First-principles data

compound & symmetry & method & work function [eV] \\
\hline
Hf3Nb2Si3 (11-22) surface & P63/mcm, #193 & r2SCAN & 3.90 \\